{"formula": "ReIr", "sg": "P-6m2, hexagonal", "xc": "r2SCAN", "net moment [μB/atom]": 0.00}
{"formula": "ScMg3B8", "sg": "Fmmm, orthorhombic", "xc": "r2SCAN", "net moment [μB/atom]": 0.00}
{"formula": "YAl(BO3)2", "sg": "R-3, rhombohedral", "xc": "r2SCAN", "net moment [μB/atom]": 0.00}
{"formula": "Mn7RuO16", "sg": "Cmmm, orthorhombic", "xc": "r2SCAN+U", "remark": "the magnetic order is undecided", "net moment [μB/atom]": 0.04}
{"formula": "Po2Te3", "sg": "P3121, trigonal", "xc": "PBEsol", "net moment [μB/atom]": 0.00}
{"formula": "Si3B2C6", "sg": "R-3c, rhombohedral", "xc": "HSE06", "net moment [μB/atom]": 0.00}
{"formula": "Be2ZrGeN4", "sg": "I-42m, tetragonal", "xc": "r2SCAN", "net moment [μB/atom]": 0.00}
{"formula": "Po3Se4", "sg": "R-3m, rhombohedral", "xc": "r2SCAN+rVV10", "net moment [μB/atom]": 0.00}
{"formula": "Ge2AsTe2", "sg": "R3m, rhombohedral", "xc": "rev-vdW-DF2", "net moment [μB/atom]": 0.00}
{"formula": "RaGe4O9", "sg": "P-6c2, hexagonal", "xc": "HSE06", "net moment [μB/atom]": 0.00}
{"formula": "Pd7Te3", "sg": "C2/m, monoclinic", "xc": "r2SCAN", "net moment [μB/atom]": 0.00}
{"formula": "YSc6Se8", "sg": "Immm, orthorhombic", "xc": "r2SCAN", "net moment [μB/atom]": 0.00}